DFT results

DFT-HSE06 run on BGaIn2P4 [#25] (remark: doubtful: it includes the strain energy of another functional's geometry) finished: formation energy per atom = -0.18 eV per atom
DFT (LDA) run on AsF6Fe [#148] (remark: not the ground state; doubtful: it includes the strain energy of another functional's geometry) finished: formation energy per atom = -2.17 eV per atom
DFT-HSE06 run on CaFe2O4-type strontium scandate finished: formation energy per atom = -3.51 eV per atom
mBEEF run on Ag3BiS2Te2 [#5] finished: formation energy per atom = -0.09 eV per atom
WC run on AlAs2Ga5N4 [#156] (remark: doubtful: it includes the strain energy of another functional's geometry) finished: formation energy per atom = -0.40 eV per atom
BLYP run on C5MoSi2W2 [#156] (remark: doubtful: it includes the strain energy of another functional's geometry) finished: formation energy per atom = 0.20 eV per atom
rev-vdW-DF2 run on Ge2BiSbTe5 [Cm] finished: formation energy per atom = -0.10 eV per atom
DFT-HSE06 run on GeRu5 [#164] finished: formation energy per atom = 0.23 eV per atom
PET-OMAD-S (machine-learned potential) run on ordered Sc0.625In0.375N [#47] finished: formation energy per atom = -1.20 eV per atom
r2SCAN+D3(BJ)-ATM run on Al3Ga2InN6 [#156] (remark: doubtful: it includes the strain energy of another functional's geometry) finished: formation energy per atom = -1.02 eV per atom
DFT-r2SCAN run on Cs2LiNaS2 [#115] finished: formation energy per atom = -1.32 eV per atom
MS0 run on AgSn2SrZn [#119] (remark: doubtful: it includes the strain energy of another functional's geometry) finished: formation energy per atom = -0.42 eV per atom
MS0 run on HfCu6Ga [P4/mmm] (remark: doubtful: it includes the strain energy of another functional's geometry) finished: formation energy per atom = -0.04 eV per atom
DFT-r2SCAN run on Ag5Si [#189] finished: formation energy per atom = 0.14 eV per atom
DFT-HSE06 run on AgInTe2 (silver indium telluride) [#156] (remark: doubtful: it includes the strain energy of another functional's geometry) finished: formation energy per atom = -0.34 eV per atom [observed: AgInTe2 (I-42d): formation enthalpy -123 kJ/mol, or -0.3187 eV/atom]
DFT-r2SCAN run on Ge4Si3Sn5 [#156] finished: formation energy per atom = 0.15 eV per atom
optB88-vdW run on C3GeSi5Sn [#8] (remark: doubtful: it includes the strain energy of another functional's geometry) finished: formation energy per atom = 0.21 eV per atom
DFT-HSE06 run on GaGeNaO4 [#82] finished: formation energy per atom = -1.92 eV per atom
LAK run on Al3As2GaP2 [#156] (remark: doubtful: it includes the strain energy of another functional's geometry) finished: formation energy per atom = -0.62 eV per atom
MS-B86bl run on W2N (ditungsten nitride) [#59] finished: formation energy per atom = 0.01 eV per atom [observed: W2N (face-centred cubic, Fm-3m): formation enthalpy -17.2 kcal/mol]
DFT-r2SCAN run on BCu6Sn2 [#225] finished: formation energy per atom = 0.23 eV per atom
BEEF-vdW run on CMoN5Ta5 [#156] finished: formation energy per atom = -0.81 eV per atom
optB88-vdW run on InMnV [#107] finished: formation energy per atom = 0.08 eV per atom
r2SCAN+D3(BJ)-ATM run on Cu2SSeSiTe2Zn [#8] finished: formation energy per atom = -0.36 eV per atom